{"formula": "wurtzite AlN co-doped with Mg (8.33% of cation sites) and Si (8.33% of cation sites)", "case": "film orientation (0001), 0% biaxial strain, Al40Mg4Si4N48 simulation cell, one quasi-random structure", "xc": "DFT-LDA", "remark": "not checked against measurements", "static relative permittivity εr normal to c at constant strain": 8.26, "κ33 (static, fixed strain)": 9.73}
{"formula": "w-ZnO", "case": "(0001)-oriented film, +3% biaxial strain", "xc": "r2SCAN meta-GGA", "remark": "not checked against measurements", "static relative permittivity εr normal to c at constant strain": 9.49, "κ33 (static, fixed strain)": 10.49}
{"formula": "wurtzite AlN co-doped with In (12.5% of cation sites) and Gd (12.5% of cation sites)", "case": "zero stress, one Al36In6Gd6N48 special quasirandom structure (SQS)", "xc": "DFT-LDA", "static relative permittivity εr normal to c at constant strain": 9.81, "κ33 (static, fixed strain)": 11.84}
{"formula": "wurtzite Al0.67Sc0.33N with 16.7% B on the cation sublattice", "case": "film orientation (0001), -2% biaxial strain, Al24Sc16B8N48 simulation cell, one quasi-random structure", "xc": "r²SCAN+rVV10", "remark": "not checked against measurements", "static relative permittivity εr normal to c at constant strain": 11.05, "κ33 (static, fixed strain)": 15.50}
{"formula": "wurtzite GaN with 8.33% Lu on the cation sublattice", "case": "film orientation (0001), +2% biaxial strain, Ga44Lu4N48 simulation cell, one quasi-random structure", "xc": "DFT (PBEsol)", "remark": "not checked against measurements", "static relative permittivity εr normal to c at constant strain": 11.06, "κ33 (static, fixed strain)": 12.35}
{"formula": "wurtzite ZnO with 25% Be on the cation sublattice", "case": "film orientation (0001), +3% biaxial strain, Zn36Be12O48 simulation cell, one quasi-random structure", "xc": "DFT-LDA", "remark": "not checked against measurements", "static relative permittivity εr normal to c at constant strain": 9.68, "κ33 (static, fixed strain)": 10.39}
{"formula": "wurtzite AlN with Mg on 4.17% of the cation sites and Si on 4.17% of the cation sites", "case": "stress-free, one quasi-random Al44Mg2Si2N48 cell", "xc": "HSE06 hybrid DFT", "static relative permittivity εr normal to c at constant strain": 7.78, "κ33 (static, fixed strain)": 9.19}
{"formula": "wurtzite GaN co-doped with Mg (4.17% of cation sites) and Ge (4.17% of cation sites)", "case": "zero stress, one Ga44Mg2Ge2N48 special quasirandom structure (SQS)", "xc": "HSE06 hybrid DFT", "remark": "not checked against measurements", "static relative permittivity εr normal to c at constant strain": 9.26, "κ33 (static, fixed strain)": 10.27}
{"formula": "cation-deficient wurtzite Zn0.67Mg0.33O with 4.17% of cation sites vacant to compensate Sn on 4.17% of cation sites", "case": "zero stress, one Zn28Mg16Sn2O48 special quasirandom structure (SQS)", "xc": "DFT-LDA", "remark": "not checked against measurements", "static relative permittivity εr normal to c at constant strain": 7.61, "κ33 (static, fixed strain)": 11.49}
{"formula": "wurtzite AlN with 25% Y on the cation sublattice", "case": "zero stress, one Al36Y12N48 special quasirandom structure (SQS)", "xc": "DFT (PBEsol)", "static relative permittivity εr normal to c at constant strain": 10.37, "κ33 (static, fixed strain)": 13.34}
{"formula": "wurtzite AlN co-doped with Mg (8.33% of cation sites) and Hf (8.33% of cation sites)", "case": "film orientation (0001), -2% biaxial strain, Al40Mg4Hf4N48 simulation cell, one quasi-random structure", "xc": "r2SCAN meta-GGA", "remark": "not checked against measurements", "static relative permittivity εr normal to c at constant strain": 8.09, "κ33 (static, fixed strain)": 10.23}
{"formula": "wurtzite AlN co-doped with Zn (8.33% of cation sites) and Ta (4.17% of cation sites)", "case": "zero stress, one Al42Zn4Ta2N48 special quasirandom structure (SQS)", "xc": "HSE06 hybrid DFT", "static relative permittivity εr normal to c at constant strain": 8.29, "κ33 (static, fixed strain)": 9.94}